Computed values

According to PBEsol, VPtGa (space group I4mm) has a bulk modulus of 203 GPa.